the study of a defect (r2SCAN, against HSE06's band edges) predicts that an arsenic antisite on the gallium site in ordered GaAs0.6P0.4 in Imm2 has a mid-gap defect formation energy in the most favourable chemical-potential limit of 1.74 eV.
the study of a defect (r2SCAN, against HSE06's band edges) predicts that Ag vacancy in delafossite AgAlO2 in R-3m has a mid-gap defect formation energy in the most favourable chemical-potential limit of 0.84 eV.